Computed values

Within HSE06+MBD-FI (on r2SCAN+rVV10's structures), PbIF [P4/nmm, tetragonal] (scheme: MBD-FI, parts: layers) is found to have an interlayer binding energy (HSE06+MBD-FI) of 10.3 meV Å⁻².
Ta3SiTe6 [Pnma, orthorhombic] (scheme: MBD-FI, parts: layers) was studied in HSE06+MBD-FI (on r2SCAN+rVV10's structures), where its interlayer binding energy (HSE06+MBD-FI) equals 23.12 meV Å⁻².
Within HSE06+MBD-FI (on r2SCAN+rVV10's structures), Ge3AsTe6 [P21/m] (scheme: MBD-FI, parts: layers) is found to have an interlayer binding energy (HSE06+MBD-FI) of 27.2 meV Å⁻².
AlAsSe3 [Cmc21, orthorhombic] (scheme: MBD-FI, parts: layers) was studied in HSE06+MBD-FI (on r2SCAN+rVV10's structures), where its interlayer binding energy (HSE06+MBD-FI) equals 12.3 meV Å⁻².
Within HSE06+MBD-FI (on r2SCAN+rVV10's structures), CrPSe4 [C2/m] (scheme: MBD-FI, parts: layers) is found to have an interlayer binding energy (HSE06+MBD-FI) of 14.27 meV Å⁻².
Tl2CO3 [C2/m] (scheme: MBD-FI, parts: layers) was studied in HSE06+MBD-FI (on r2SCAN+rVV10's structures), where its interlayer binding energy (HSE06+MBD-FI) equals 15.8 meV Å⁻².
Na2Mg(SO3)2·2H2O [P-1, triclinic] (scheme: MBD-FI, parts: layers) was studied in HSE06+MBD-FI (on r2SCAN+rVV10's structures) (remark: unreliable with an alkali metal), where its interlayer binding energy (HSE06+MBD-FI) equals 35.0 meV Å⁻².
Within HSE06+MBD-FI (on r2SCAN+rVV10's structures), 3R-NbSe2 (scheme: MBD-FI, parts: layers) is found to have an interlayer binding energy (HSE06+MBD-FI) of 21.3 meV Å⁻².
Within HSE06+MBD-FI (on r2SCAN+D4's structures), I-Cu2MoS4 [I-42m, tetragonal] (scheme: MBD-FI, parts: layers) is found to have an interlayer binding energy (HSE06+MBD-FI) of 19.3 meV Å⁻².
Within HSE06+MBD-FI (on r2SCAN+rVV10's structures), 1T-CrSe2 (scheme: MBD-FI, parts: layers) is found to have an interlayer binding energy (HSE06+MBD-FI) of 26.64 meV Å⁻².
CrSnSe3 [R-3, rhombohedral] (scheme: MBD-FI, parts: layers) was studied in HSE06+MBD-FI (on r2SCAN+rVV10's structures), where its interlayer binding energy (HSE06+MBD-FI) equals 19.5 meV Å⁻².
Within HSE06+MBD-FI (on r2SCAN+rVV10's structures), Pb2Bi2Po2S3 [P-3m1, trigonal] (scheme: MBD-FI, parts: layers) is found to have an interlayer binding energy (HSE06+MBD-FI) of 15.7 meV Å⁻².
TaNi2Te2 [Pnma, orthorhombic] (scheme: MBD-FI, parts: layers) was studied in HSE06+MBD-FI (on r2SCAN+rVV10's structures), where its interlayer binding energy (HSE06+MBD-FI) equals 23.41 meV Å⁻².
SnH3CPO3 [P21/c] (scheme: MBD-FI, parts: layers) was studied in HSE06+MBD-FI (on r2SCAN+rVV10's structures), where its interlayer binding energy (HSE06+MBD-FI) equals 10.7 meV Å⁻².
Within HSE06+MBD-FI (on r2SCAN+rVV10's structures), CaSn2O3 [Pnma, orthorhombic] (scheme: MBD-FI, parts: layers) is found to have an interlayer binding energy (HSE06+MBD-FI) of 33.1 meV Å⁻².
Within HSE06+MBD-FI (on r2SCAN+D4's structures), AlAsO3 [R-3, rhombohedral] (scheme: MBD-FI, parts: layers) is found to have an interlayer binding energy (HSE06+MBD-FI) of 9.73 meV Å⁻².
NiS2O6F2 [P-3, trigonal] (scheme: MBD-FI, parts: layers) was studied in HSE06+MBD-FI (on r2SCAN+U+rVV10's structures), where its interlayer binding energy (HSE06+MBD-FI) equals 6.21 meV Å⁻².
LiI·H2O [Pmma, orthorhombic] (scheme: MBD-FI, parts: layers) was studied in HSE06+MBD-FI (on r2SCAN+rVV10's structures) (remark: unreliable with an alkali metal), where its interlayer binding energy (HSE06+MBD-FI) equals 26.7 meV Å⁻².
Within HSE06+MBD-FI (on r2SCAN+rVV10's structures), FeNbTe3 [P21/m] (scheme: MBD-FI, parts: layers) is found to have an interlayer binding energy (HSE06+MBD-FI) of 22.4 meV Å⁻².
Cu2TcCl6 [R-3, rhombohedral] (scheme: MBD-FI, parts: layers) was studied in HSE06+MBD-FI (on r2SCAN+rVV10's structures), where its interlayer binding energy (HSE06+MBD-FI) equals 13.0 meV Å⁻².
Within HSE06+MBD-FI (on r2SCAN+rVV10's structures), 1T-TaSe2 [P-3m1] (scheme: MBD-FI, parts: layers) is found to have an interlayer binding energy (HSE06+MBD-FI) of 24.61 meV Å⁻².
VSe5 [Cmcm, orthorhombic] (scheme: MBD-FI, parts: layers) was studied in HSE06+MBD-FI (on r2SCAN+rVV10's structures), where its interlayer binding energy (HSE06+MBD-FI) equals 14.79 meV Å⁻².
Within HSE06+MBD-FI (on r2SCAN+rVV10's structures), CrNbTe5 [P21/m, monoclinic] (scheme: MBD-FI, parts: layers) is found to have an interlayer binding energy (HSE06+MBD-FI) of 22.9 meV Å⁻².